{"formula": "(110) BHf3In surface", "sg": "Pm-3m, #221", "case": "HfInB termination above 2 Hf", "xc": "r²SCAN", "vacuum work function [eV]": 4.33}